Computed values

Crystal	Case	Functional	Remark	Energy relative to 0.75 perovskite SrTiO3 + 0.25 rock-salt SrO [meV per formula unit]
Ti- and O-deficient SrTiO3 perovskite (1 V_Ti and 2 V_O in 4 formula units)	lowest arrangement found, stress-free	DFT-PBEsol	not checked against measurements	547.5